Computed values

Calculations on a top Pb atom (originally bonded to 7 F) carrying 2 Br (the surface has 2 F fewer) on β-PbF2 (111) surface (1.35 nm² slab cell) with r2SCAN+rVV10 yield a Pb Bader charge of 1.49 e, a Q_Bader(ligands, total) of -1.37 e, an outward relaxation of the Pb atom of -0.15 Å, a shortest surface bond of the Pb atom of 2.37 Å and a number of remaining Pb–surface bonds of 5. With LAK on r2SCAN geometries, we obtain for a Zn atom (neighbours O at 1.89, 1.92 and 2.05 Å; nearest metal Ga at 2.87 Å; 2.05 Å from the defect) at an O vacancy with one H 2.5 Å away (charge 0; as H on metal; the missing O was bonded to 1 In, 1 Ga and 2 Zn; the metals nearest to the vacant site are Ga at 1.8 Å, Zn at 2.1 Å, In at 2.4 Å, Zn at 2.5 Å and Ga at 3.3 Å) in In-Ga-Zn oxide (amorphous, 1:1:4 metal atomic ratio) (remark: a learned potential made the glass; this form is never the stable one in HSE06) an integrated s spin density within the atom's PAW sphere of 0.011 electrons, a l = 1 projected spin population in the atom's PAW augmentation sphere of 0.032 electrons and a nd↑ − nd↓ in the atom's PAW sphere of 0.017 electrons. Calculations on one impact of a neutral 25 eV Ar atom on fluorinated monoclinic HfO2(-111), with 18.3 F per nm², after adding 6.1 HF per nm² (target at 0 K, bombarded at normal incidence, line of incidence 1.12 Å from H (2.2 Å below the surface) and 0.58 Å from O (2.9 Å below), depth zero at the highest host atom, negative on the vacuum side) with r2SCAN molecular dynamics (remark: the total energy wasn't well conserved; one trajectory, not a mean) yield a slab KE at t = 307.7 fs of 8.23 eV and a slab KE at t = 348.2 fs of 7.12 eV. Calculations on an H atom (neighbours In at 1.73 Å (which has 4 O); nearest O at 2.69 and 2.83 Å) at an O vacancy holding two H (charge 0; as two H on metals; the missing O was bonded to 3 In and 1 Ga; nearest metals Ga at 1.8 Å, In at 2.3 Å, In at 2.4 Å, In at 2.5 Å and In at 3.6 Å) in In-Ga-Zn oxide (amorphous, 10:1:1 metal atomic ratio) with HSE06 on r2SCAN geometries (remark: such values missed their lab check, which had only other elements; a learned potential made the glass; includes a lasting rearrangement of the glass) yield a ²H quadrupole coupling constant C_Q of 0.059 MHz and a η (EFG) of 0.02. With r2SCAN+rVV10, we obtain for a C atom (bonded to 3 H and C) of intact adsorbed BuNH2 on OH-terminated anatase TiO2(001) (4.7 terminal OH nm⁻²) (coverage 0.78 × 10¹⁴ cm⁻²) (remark: the real surface's full reconstruction is left out; at best metastable, as a reacted form is lower) a carbon–hydrogen bond length of 1.09 Å, a C-C bond distance of 1.52 Å and a perpendicular height above the outermost heavy atom of the adsorbate-free substrate of 2.7 Å. With HSE06 hybrid DFT, we obtain for gallium-site titanium in gallium phosphide (total magnetization (μB): 1 for q = 0, 2 for q = -1) (remark: such values missed their lab check) an emission FWHM at 0 K for electron capture in charge state 0 of 0.13 eV and a PL FWHM (0 K, hole capture, initial charge -1) of 0.13 eV. Calculations on a 6-atom Sb cluster on TiN(111), with a full layer of F in the places of the next N (lowest heaped or upright form) with r2SCAN+rVV10 (remark: an idealized termination) yield a min. d(Sb–Sb), intracluster of 2.86 Å, a minimum distance to surface F atoms of 3.46 Å, a net atomic charge summed over the cluster, Bader method of 0.10 e, a sum of the Hirshfeld spin moments of the cluster atoms of 0.0 μB and a cluster–support adhesion energy, E_adh (gas-phase cluster fixed in the adsorbed geometry as reference, positive for binding) of 0.68 eV. Calculations on MgZnO2 (Pmc21) with Al on 12.5% of the Mg sites (2.6×10²¹ cm⁻³) (ordered alloy, periodic array of neutral dopants, at the undoped r2SCAN lattice, no spin-orbit coupling) with HSE06 on r2SCAN geometries (remark: this method missed its lab check) yield a computed Δ(EC − EV) on doping for the host-like band edges of -0.317 eV. With r2SCAN meta-GGA, we obtain for an In atom (bonded to 4 O; 3.36 Å from the defect) at interstitial H (charge -1; as a hydroxyl; nearest metals Zn at 2.5 Å, In at 2.8 Å, In at 3.0 Å, In at 3.1 Å and Zn at 3.2 Å) in In-Ga-Zn oxide (amorphous, 2:1:2 metal atomic ratio) (remark: such values missed their lab check, which had only other elements; a learned potential made the glass; metals trap two of the electrons, and in HSE06 such forms are almost never as stable as charge +1) a QCC C_Q for In-115 of 227 MHz and a η (EFG) of 0.70. Calculations on F on O's site next to Sn on Ga's site in β-Ga2O3 in C2/m (charge 0, on the O site with 3 Ga at 1.84 to 1.94 Å and the Ga site with 6 O at 1.94 to 2.07 Å) with r2SCAN meta-GGA (remark: such values missed their lab check, which had only other elements) yield an initial-state Ga 2p core-level binding energy shift relative to the pristine crystal for an atom 2.2 Å from the defect center of 0.50 eV, an initial-state Ga 2p core-level binding energy shift relative to the pristine crystal for an atom 2.3 Å from the defect center of 0.34 eV, an initial-state Ga 2p core-level binding energy shift relative to the pristine crystal for an atom 3.4 Å from the defect center of 0.02 eV and an initial-state Ga 2p core-level binding energy shift relative to the pristine crystal for an atom 3.9 Å from the defect center of 0.05 eV. With HSE06 ΔSCF on r2SCAN+rVV10 geometries, we obtain for a C atom (in C6H18N3Sn; bonded to 3 H and N; C-N 1.45 Å; one of 4 alike) of reacted Sn(NMe2)4 (split into C6H18N3Sn (on In) and C2H6N (on P)) on bare InP (110) substrate (coverage 0.68 × 10¹⁴ cm⁻²) (remark: not checked against measurements; other products may be lower) a C 1s core-electron binding energy shift (ΔCEBE) relative to C attached to 3 H and one N in gaseous Sn(N(CH3)2)4 of -0.74 eV. With HSE06 on r2SCAN geometries, we obtain for an O atom (bonded to 1 In, 1 Ga and 2 Zn; 3.80 Å from the defect) at an O vacancy (charge +2; the missing O was bonded to 2 In and 1 Ga; nearest metals Ga at 2.3 Å, In at 2.5 Å, Zn at 2.6 Å, In at 2.9 Å and Zn at 3.2 Å) in amorphous phase of InGaZnO4 (3 K/ps quench) (remark: such values missed their lab check; a learned potential made the glass; includes a lasting rearrangement of the glass) a nuclear quadrupole coupling constant C_Q of ¹⁷O of -3.33 MHz. Calculations on the band of the Hf-O stretch of OH bonded to Hf (mixed with the Hf-O stretch of O bonded to Hf and Si; the lower in wavenumber of 2 such; one mode per cell) at the reacting site after the step Hf-O-H* + SiH(NMe2)3 → Hf-O-SiH(NMe2)2* + HNMe2 (earlier: HfCl4 binds at O-H and loses Cl as HCl, then H2O replaces the grafted group's Cl with OH, releasing HCl (three times)) on α-cristobalite SiO2(101) slab bearing 4.9 single silanols (≡Si-OH) per square nanometer of surface (1.6 nm² per periodic cell) with DFT (PBEsol) (remark: the product may have lower forms) yield an average length of the stretching bonds of 2.060 Å. With HSE06 hybrid DFT, we obtain for Pca2₁ HfO2 with Ba on 6.25% and W on 6.25% of the cation sites (zero pressure, one Hf28Ba2W2O64 SQS) (remark: not checked against measurements; uncertain, as one strain is very soft) a BH of 126 GPa and an isotropic aggregate shear modulus, (GV + GR)/2 of 75 GPa. With PBEsol on HSE06 geometries, we obtain for Sc on Ga's site next to interstitial F in wurtzite GaN in P63mc (charge 0, spin 1/2, about Cs symmetry, nucleus: Ga with 4 N at 1.94 to 1.95 Å, 4.15 Å from the atom with the most spin, mean of 2 alike) (remark: this charge is never the stable one) a nuclear quadrupole coupling constant (NQCC) of gallium-69 of -1.19 MHz and a net unpaired spin inside the atomic Voronoi polyhedron of 0.004 electrons. With harmonic transition-state theory on optB88-vdW//rev-vdW-DF2, we obtain for the reaction CN* → C* + N* on Al-terminated D023-ZrAl3(110) (remark: the same calculation in rev-vdW-DF2 missed its lab check on barriers) a log10 of the forward rate constant in s⁻¹ at 200 °C of 0.3, a log10 of the forward rate constant in s⁻¹ at 300 °C of 2.4, a log10 of the forward rate constant in s⁻¹ at 400 °C of 3.8 and a log10 of the backward rate constant in site⁻¹ s⁻¹ at 300 °C and unit coverages of -3.0. With ωB97M-V/SMD//B3LYP-D4, we obtain for aqueous Sc-O scission with H2O2 as the etching species (no O-O cleavage, Sc(OH)2(H2O)-OSc(OH)2(H2O) cluster for Sc2O3) (microsolvated by 3 extra waters, 1 mol/L etchant, metal binds the entering ligand first) (remark: this method missed its lab check; includes the metal's uptake of water; the metal may hold too few waters; forms with a further bridge, which can be much lower, were left out) a complexation free energy at 25 °C (reactant complex minus separated reactants) of -71.0 kJ/mol, a Gibbs free energy of the first transition state (Sc-O bond formation) relative to the separated reactants at 25 °C of -56.5 kJ/mol, a Gibbs free energy at 25 °C of intermediate Int1 (after the metal binds a new ligand other than water, before bond cleavage) referenced to the infinitely separated reactants of -78.2 kJ/mol, a free energy of intermediate 2, with the bond unbroken and a new non-aqua ligand on the metal centre, relative to the isolated reactants at 25 °C of -88.4 kJ/mol, a ΔG(separated reactants → Sc-O cleavage TS3) at 25 °C of -44.2 kJ/mol and a Gibbs free energy of the product complex relative to the separated reactants at 25 °C of -62.0 kJ/mol. With ωB97M-V//r2SCAN+rVV10, we obtain for the reaction Mg(SCH3)2* → Mg vacancy + Mg(SCH3)2(g) at a top Mg atom (originally bonded to 5 Cl) on MgCl2(10-14) (1.56 nm² cell) (remark: not checked against measurements) a ΔE_des of the etch product of 3.91 eV. With r2SCAN on HSE06 geometries, we obtain for aluminum-site hafnium in theta-alumina (charge 0, spin 1/2, on the Al site with 6 O at a mean 1.93 Å, about Cs symmetry, nucleus: Hf with 6 O at 2.04 to 2.25 Å, part of the defect and with the most spin) (remark: hardly checked against measurements for such a metal; the orbital term is left out, and may be large; the isotropic part lacks core polarization) an A_iso(¹⁷⁷Hf) of 226 MHz and a ¹⁷⁷Hf dipolar HFC A_dip (A∥ = A_iso + 2A_dip) of -9.11 MHz. Calculations on an O atom (bonded to 4 Zn; 2.50 Å from the defect) at an O vacancy holding two H (charge 0; as two H on metals; the missing O was bonded to 4 Zn; nearest metals Zn at 1.9 Å, Zn at 1.9 Å, Zn at 1.9 Å, Zn at 2.2 Å and Ga at 3.5 Å) in amorphous In-Ga-Zn oxide (In:Ga:Zn = 5:1:6) with r2SCAN meta-GGA (remark: not checked against measurements; a learned potential made the glass; with the core hole its sign may differ) yield an initial-state chemical shift of the O 1s binding energy from its mean in the defect-free film of 0.19 eV and an initial-state O 1s core-level binding energy shift relative to the same atom in the defect-free structure of -0.47 eV. Calculations on the reaction S(g) → S(surface) on initially bare Ge(100), with buckled dimers (p(2×2)), after adsorbing 6.3 S per nm² (1.28 nm² cell) with HSE06//r2SCAN+rVV10 (remark: r2SCAN+rVV10 missed its lab check on metals; a rebuilt layer, which a real surface needn't reach) yield a mean energy of reaction for building up this coverage from zero of -4.01 eV. Calculations on a single In adatom at a close-packed step of fcc Co(100) with RPBE (remark: the same calculation in r2SCAN+rVV10 missed its lab check on barriers) yield an energy barrier for adatom hops across the upper terrace of 0.198 eV, a hopping activation energy along the base of the step of 0.133 eV, a barrier for adatom descent by rolling over the step edge, from the upper-edge site of 0.328 eV, an ESB for a descending hop (descent transition state relative to terrace transition state) of 0.193 eV, a step-descent barrier by exchange, from the upper step edge of 0.883 eV and an ESB for descent by exchange (descent transition state relative to terrace transition state) of 0.748 eV. Calculations on the 13 O atoms (those within 4 Å of the defect) at an O vacancy (charge +2; the missing O was bonded to 2 In, 1 Ga and 1 Zn; nearest metals Ga at 2.1 Å, In at 2.3 Å, Zn at 2.6 Å, In at 3.1 Å and Zn at 3.3 Å) in In-Ga-Zn oxide (amorphous, 1:2:1 metal atomic ratio) with r2SCAN meta-GGA (remark: not checked against measurements; a learned potential made the glass; without the cell's charged background, about 0.2 eV higher per unit of positive charge) yield an average initial-state O 1s core-level binding energy shift relative to the same atoms in the defect-free structure of 0.15 eV. Calculations on a cobalt interstitial in α-molybdenum ditelluride with r2SCAN+rVV10 yield a dNN(Co–Mo) at q = 0 of 2.34 Å and a dNN(Co–Mo) at q = -1 of 2.34 Å.